DFT results

| crystal | symmetry | system | theory | result |
|---|---|---|---|---|
| Sr2MgIr4Ge3 | P-4m2, #115 | neutral He interstitial defect (He_i), 30 atoms per supercell | PBEsol | density of electronic states g(E) within roughly 0.4 eV on either side of the Fermi level 0.367 states/eV per atom |
| Ba2MgGa3Al4 | P-4m2, #115 | neutral Al vacancy (VAl) (site 2 of 3), 30 atoms per supercell | r2SCAN | density of electronic states g(E) within roughly 0.4 eV on either side of the Fermi level 0.283 states/eV per atom |
| Ge3Si3C2 | Pmm2 | neutral Si vacancy (site 2 of 3), 32-atom cell | PBEsol+D3 | density of electronic states g(E) within roughly 0.4 eV on either side of the Fermi level 0.145 states/eV per atom |
| ScZn2Ga2 | I4/mmm, #139 | substitutional Tl on the Ga site (TlGa), 1/10 substitution | PBEsol | density of electronic states g(E) within roughly 0.4 eV on either side of the Fermi level 0.277 states/eV per atom |
| Zr2Zn3 | P4/mbm, #127 | - | r2SCAN | density of electronic states g(E) within roughly 0.4 eV on either side of the Fermi level 0.431 states/eV per atom |
| Ti2GaN | P63/mmc | - | AM05 | density of electronic states g(E) within roughly 0.4 eV on either side of the Fermi level 0.426 states/eV per atom |
| MnFeIrAl | R3m, #160 | substitutional Pt on the Fe site (PtFe), 1/8 substitution | mBEEF | density of electronic states g(E) within roughly 0.4 eV on either side of the Fermi level 0.641 states/eV per atom; degree of spin polarisation around E_F 11.34 %; net spin magnetic moment per cell 6.151 μ_B; highest spin magnetic moment among all atomic sites 3.521 μ_B |
| La3Ir7Cu2 | C2/m, #12 | neutral Cu on the La site (CuLa) (20-fold site), 36 atoms per supercell | r²SCAN+SOC | density of electronic states g(E) within roughly 0.4 eV on either side of the Fermi level 0.746 states/eV per atom |